DFT results

crystal & symmetry & method & result \\
\hline
RbMg2Cd2Sb3 & P-4m2 & r2SCAN+rVV10 shifted to the HSE06 gap & refractive index at long wavelengths 3.26; electronic permittivity 10.6; refractive index at 589 nm 4.28; birefringence at long wavelengths 0.089; birefringence at 589 nm 0.401; onset of direct absorption at 1 per μm 1.52 eV \\
C20H18N4O4 & P-1 & r2SCAN+rVV10 shifted to the HSE06 gap & refractive index at long wavelengths 1.86; electronic permittivity 3.46; refractive index at 589 nm 1.96; birefringence at long wavelengths 0.550; birefringence at 589 nm 0.724; Abbe number 9.7 \\